Computed values

* ordered Sn0.5Si0.5O2 (I41/amd): rigid-ion Morse (force field) atomic volume 10.7 A^3/atom
* L12 trinickel silicide, (111) slab, 6.1 Å thick film: DFT (LDA) workfunction 5.03 eV
* Sn3PbS4 (Pm-3m): DFT (LDA) atomic volume 23.6 A^3/atom
* ordered Ge0.75Si0.25 (R3m), (11-20) slab, 4.0-Å-thick slab passivated with hydrogen: DFT-PBE electron affinity (EA) 2.62 eV